According to ωB97M-V//ωB97X-D3(BJ), Ge(SiH3)4⁺ → Ge(SiH3)3⁺ + SiH3 (gas phase) (remark: not checked against measurements) has a dissociation energy at 0 K of 1.39 eV.
At the ωB97M-V//ωB97X-D3(BJ) level, the gas-phase dissociation SiH2(PH3)⁺ → SiH2 + PH3⁺ (remark: not checked against measurements) shows a dissociation energy at 0 K of 3.29 eV.
At the ωB97M-V//ωB97X-D3(BJ) level, the gas-phase dissociation GeMeCl⁺ → GeMe + Cl⁺ (remark: not checked against measurements) shows a dissociation energy at 0 K of 8.37 eV.
According to ωB97M-V//ωB97X-D3(BJ), the gas-phase dissociation RhCp(CO)(N2)⁺ → Rh(CO)(N2)⁺ + Cp (remark: not checked against measurements) has a dissociation energy at 0 K of 3.71 eV.
At the ωB97M-V//ωB97X-D3(BJ) level, the gas-phase dissociation HfF4(CO)⁺ (in loosely held pieces) → HfF3(CO)⁺ + F (remark: not checked against measurements; DFT may falsely share the charge between the ion's pieces) shows a dissociation energy at 0 K of 1.37 eV.
According to ωB97M-V//ωB97X-D3(BJ), the gas-phase dissociation Hf(NMe2)3(NEtMe)⁻ → Hf(NMe2)3⁻ + NEtMe (remark: not checked against measurements; the ion is at best metastable) has a dissociation energy at 0 K of 3.33 eV.
According to ωB97M-V//ωB97X-D3(BJ), loss of H⁻ from gaseous SiH2(OH)⁻ to give SiH(OH) (remark: not checked against measurements) has a dissociation energy at 0 K of 2.71 eV.
At the ωB97M-V//ωB97X-D3(BJ) level, the gas-phase dissociation Te(iPr)⁺ → Te + iPr⁺ (remark: not checked against measurements) shows a dissociation energy at 0 K of 1.19 eV.
According to ωB97M-V//ωB97X-D3(BJ), the gas-phase dissociation AlF3(NCMe)⁺ → AlF3 + MeCN⁺ (NCMe: acetonitrile) (remark: not checked against measurements; unsure, as CCSD(T) disagrees) has a dissociation energy at 0 K of 1.20 eV.
At the ωB97M-V//ωB97X-D3(BJ) level, the gas-phase dissociation Mo(NtBu)(NMe2)⁻ → Mo(NMe2) + NtBu⁻ (remark: not checked against measurements) shows a dissociation energy at 0 K of 5.20 eV.
According to ωB97M-V//ωB97X-D3(BJ), Si(SiH3)2⁻ formation by gas-phase elimination of atomic H from SiH(SiH3)2⁻ (remark: not checked against measurements) has a dissociation energy at 0 K of 3.24 eV.
According to ωB97M-V//ωB97X-D3(BJ), BH2(OH2)⁺ → BH2⁺ + H2O (gas phase) (remark: not checked against measurements) has a dissociation energy at 0 K of 3.21 eV.
According to ωB97M-V//ωB97X-D3(BJ), the gas-phase dissociation InCl2(OSiH3)⁺ → InCl(OSiH3) + Cl⁺ (remark: not checked against measurements; the ion is at best metastable) has a dissociation energy at 0 K of 6.66 eV.
At the ωB97M-V//ωB97X-D3(BJ) level, the gas-phase dissociation Ti(OiPr)3⁺ → Ti(OiPr)2⁺ + OiPr (remark: not checked against measurements) shows a dissociation energy at 0 K of 4.36 eV.
According to ωB97M-V//ωB97X-D3(BJ), the gas-phase dissociation AcOnBu⁺ (rearranged) → CH3CH2CH2CH2O + CH3CO⁺ (parent molecule: butyl acetate) (remark: not checked against measurements) has a dissociation energy at 0 K of 2.21 eV.
At the ωB97M-V//ωB97X-D3(BJ) level, the gas-phase dissociation ZrCpH3⁻ → ZrH3 + Cp⁻ (remark: not checked against measurements) shows a dissociation energy at 0 K of 3.57 eV.
At the ωB97M-V//ωB97X-D3(BJ) level, the gas-phase dissociation BCl2(NCO)⁺ → BCl(NCO) + Cl⁺ (remark: not checked against measurements) shows a dissociation energy at 0 K of 6.94 eV.
At the ωB97M-V//ωB97X-D3(BJ) level, the gas-phase dissociation ZnHI⁻ → ZnH⁻ + I (remark: not checked against measurements) shows a dissociation energy at 0 K of 3.02 eV.
According to ωB97M-V//ωB97X-D3(BJ), the gas-phase dissociation MgH2⁺ (in loosely held pieces) → MgH⁺ + H (remark: not checked against measurements) has a dissociation energy at 0 K of 2.45 eV.
According to ωB97M-V//ωB97X-D3(BJ), loss of O⁻ from gaseous TiOCl2⁻ to give TiCl2 (remark: not checked against measurements; unsure, as CCSD(T) disagrees) has a dissociation energy at 0 K of 7.43 eV.
According to ωB97M-V//ωB97X-D3(BJ), the gas-phase dissociation TiCl4(SMe2)⁺ (in loosely held pieces) → TiCl4⁺ + Me2S (remark: not checked against measurements) has a dissociation energy at 0 K of 3.10 eV.
At the ωB97M-V//ωB97X-D3(BJ) level, the gas-phase dissociation Nb(O)Me2⁻ → Nb(O)Me⁻ + CH3 (remark: not checked against measurements; a ground state's spin is unsure) shows a dissociation energy at 0 K of 3.05 eV.
According to ωB97M-V//ωB97X-D3(BJ), the gas-phase dissociation Sn(allyl)Me3⁻ → Sn(allyl)Me2⁻ + CH3 (remark: not checked against measurements; the ion is at best metastable) has a dissociation energy at 0 K of 0.67 eV.
At the ωB97M-V//ωB97X-D3(BJ) level, the gas-phase dissociation HfH(iPr)3⁻ → HfH(iPr)2⁻ + iPr (remark: not checked against measurements; the ion is at best metastable) shows a dissociation energy at 0 K of 2.72 eV.